Calculated properties

crystal & space group & functional & electronic DOS at the Fermi energy [per eV per atom] \\
\hline
Au$_{7}$Sn$_{9}$Sr$_{4}$ & P-4m2 & r2SCAN & 0.34 \\
CaIn$_{2}$Pd & Cmcm & r2SCAN & 0.39 \\
MgPd$_{2}$Pt$_{4}$ & C2/m & r2SCAN & 1.10 \\
V5Mo4Pd & P4/mmm & r2SCAN & 0.75 \\
CuRh$_{2}$Y$_{2}$ & Immm & r2SCAN & 0.52 \\
Ba6Mg5In & Immm & r2SCAN & 0.77 \\
BiIn$_{6}$Sn & P4/mmm & r2SCAN & 0.44 \\
IrMnTi$_{2}$ & P4/mmm & r2SCAN & 0.16 \\
AgPd$_{2}$Pt & Cmmm & r2SCAN & 1.02 \\
Bi$_{2}$Ti$_{6}$Zn & P-62m & r2SCAN & 0.61 \\
V2Pd8Sn & C2/m & r2SCAN & 0.74 \\
Fe6Ni5Rh & Cmmm & r2SCAN & 0.70 \\
Y4MgRh5 & P4/mmm & r2SCAN & 0.32 \\
BaPtZn2 & Cmcm & r2SCAN & 0.44 \\
RhPt2B & Pmmn & r2SCAN & 0.61 \\
SSe$_{3}$Ti$_{3}$ & P6$_{3}$/m & r2SCAN & 0.29 \\